First-principles data

r²SCAN run on intermetallic MoRu6Co3 in P3m1, +1% (10-10) biaxial strain finished: net magnetic moment μ = 0.57 μ_B/atom
LDA (VWN) run on ClHoS in Pmmn finished: net magnetic moment μ = 1.33 μ_B/atom
GGA-PBEsol run on uranium silver silicide UAgSi in P63/mmc finished: net magnetic moment μ = 0.77 μ_B/atom
mBEEF run on intermetallic TiMnRuAl in F-43m, up-up-down-down magnetic structure finished: net magnetic moment μ = 0.00 μ_B/atom
v2-sregTM run on tungsten titanium oxide WTi3O8 in Immm finished: net magnetic moment μ = 0.15 μ_B/atom
mBEEF run on intermetallic MnCu2Pt2Pd4 in Imm2 finished: net magnetic moment μ = 0.51 μ_B/atom
GGA-PBEsol run on intermetallic Co4NiAl3 in P4mm, under +1.12% shear between [001] and [100] finished: net magnetic moment μ = 0.61 μ_B/atom
AM05 run on intermetallic MnAg2 in C2/m finished: net magnetic moment μ = 0.00 μ_B/atom